{"formula": "Cu₂GaAlS₄", "sg": "I4̄", "case": "+0.75% biaxial strain in the (001) plane", "xc": "PBE", "electron effective mass [electron masses]": 0.17}